RPBE//rev-vdW-DF2 gives CHNH2* → CHNH* + H* on Al/Ru-terminated RuAl(110) (remark: not checked against measurements) a reaction energy (each species adsorbed separately) of -0.58 eV.

rev-vdW-DF2 gives the surface reaction CoCl2(a) → CoCl(a) + Cl(a) on the Si termination of CoSi2(111) in the presence of 16.1 preadsorbed Si atoms per nm² (surface cell area 1.12 nm²) (remark: this method puts whole depositions too far uphill; it may split as it lands) a reaction energy (each species adsorbed separately) of -0.19 eV.

r2SCAN+rVV10//rev-vdW-DF2 gives HCl* → Cl* + H*, NiSi(111), Ni/Si-terminated, 6.9 Cl·nm⁻² pre-adsorbed (surface cell area 1.16 nm²) (remark: not checked against measurements; the layer rearranges into a higher form than its reference, and a lower one may exist) a reaction energy (each species adsorbed separately) of -0.59 eV.

rev-vdW-DF2 predicts that the reaction Ir(CH2CHCH2)* → Ir(CH2CCH2)* + H* on Ir(111) precovered with 5.8 N per nm² (1.03 nm² cell) (remark: this method puts whole depositions too far uphill) has a reaction energy (each species adsorbed separately) of 1.10 eV.

optB88-vdW//rev-vdW-DF2 gives the reaction Rh(EtCp)(cod)* + O* → Rh(EtCp)* + cyclo[CH(O)CH2CH2CHCHCH2CH2CH]* on Rh(100) (cod: 1,5-cyclooctadiene) (remark: this method puts whole depositions too far uphill; an adsorbed state has a lower form, perhaps behind a barrier) a reaction energy (each species adsorbed separately) of -1.51 eV.

r2SCAN+rVV10 predicts that the ligand transfer F* + SiCl4 → Cl* + SiFCl3, which hands Cl to a top In atom (originally bonded to 6 F; already with 1 Cl in place of as many F) on InF3(01-12) (1.17 nm² cell) (remark: not checked against measurements; other bonds change too) has a reaction energy (from the separated reactants to the adsorbed products, before desorption) of -0.94 eV.

RPBE//rev-vdW-DF2 gives SiH3CH3(ads) → SiH2CH3(ads) + H(ads) on Si-terminated Mo3Si(110), N(CH3)2-precovered at 3.7 nm⁻² (surface cell area 1.35 nm²) (remark: not checked against measurements; the layer rearranges into a higher form than its reference, and a lower one may exist; the search may have missed a lower arrangement of the layer) a reaction energy (each species adsorbed separately) of 0.02 eV.

rev-vdW-DF2 gives adsorbed AlHI → adsorbed AlI + adsorbed H on θ-CuAl2(101) with Al/Cu termination (remark: this method puts whole depositions too far uphill) a reaction energy (each species adsorbed separately) of -0.19 eV.

optB88-vdW//rev-vdW-DF2 gives Si3H8(ads) → SiH3SiHSiH3(ads) + H(ads) on NbSi2(10-12) (Si termination, I precoverage 5.2 nm⁻²) (surface cell area 1.53 nm²) (remark: not checked against measurements; an adsorbed state may be short-lived; the surface itself rearranges; the layer rearranges into a higher form than its reference, and a lower one may exist) a reaction energy (each species adsorbed separately) of -0.42 eV.

optB88-vdW//rev-vdW-DF2 predicts that the reaction HfHCpCl2* → HfHCpCl* + Cl* on Hf/N-terminated HfN(100) (remark: this method puts whole depositions too far uphill) has a reaction energy (each species adsorbed separately) of 0.15 eV.

r2SCAN+rVV10 gives the reaction Ga(CH3)2* → GaCH3* + CH3* (decomposition of an adsorbed fragment; the group's CH3 moves to a surface Ga atom that is bonded to its site, and its Ga atom bonds to a surface Ga atom that is bonded to its site) at two bonded surface atoms (Ga-CH3 and P-Ga(CH3)2) on (110)-oriented GaP surface, otherwise free of adsorbates (1.25 nm² supercell) (remark: not checked against measurements) a reaction energy of 0.17 eV.

r2SCAN+rVV10 gives the etch step (*N)3SiF + CF4(g) → (*N)2SiF2 + *N(CF3) (CF4 breaking the Si-N back bond) on amorphous Si3N4 terminated with 4.3 F atoms and 4.3 NH groups per nm² (at the silicon atom that originally has one 1.58 Å Si-F bond and 1.73, 1.77 and 1.80 Å Si-N bonds, losing the 1.73 Å bond, 1.16 nm² per cell) (remark: not checked against measurements; its edge-sharing tetrahedra may be unusually reactive; one patch of a glass that a learned potential made; one site of one small amorphous model; the surface is metastable, as it has a lower form) a reaction energy (from the separated reactants to the product) of 0.54 eV.

rev-vdW-DF2 gives the reaction CH3C(CH3)CH3* → CH3C(CH2)CH3* + H* on Si-terminated tetragonal WSi2(112) precovered with 7.2 N per nm² (1.24 nm² cell) (remark: not checked against measurements; the surface itself rearranges) a reaction energy (each species adsorbed separately) of 0.32 eV.

r2SCAN+rVV10//rev-vdW-DF2 predicts that CH2NCCH* dissociating to CHCN* + CH2* on Al/Cu-terminated η2 CuAl(001) in the b < c < a axis convention (remark: not checked against measurements) has a reaction energy (each species adsorbed separately) of -0.36 eV.

rev-vdW-DF2 gives SiFI* → SiI* + F* on Si/Ti-terminated Ti5Si3(0001) (remark: not checked against measurements; the program warned about an electronic state) a reaction energy (each species adsorbed separately) of -0.76 eV.

r2SCAN on r2SCAN+rVV10 geometries gives the reaction In-O + HF → In-F + H-O of one molecule with one In-O bond in amorphous InGaZnO4 (mean over 3 typical bonds) (remark: the same calculation in r2SCAN+rVV10 missed its lab check on reaction energies; a learned potential made the glass; the search is unsure in glasses with a metal; at some sites the attacked bond doesn't fully break) a reaction energy (from the free gas and the empty glass, negative if favourable) of 0.03 eV.